Simulation summary

Formula; Space group; Theory; DOS near EF (about ±0.4 eV) [states/eV per atom]
HfRuGa₅; P4/mmm; HSE06 hybrid DFT; 0.287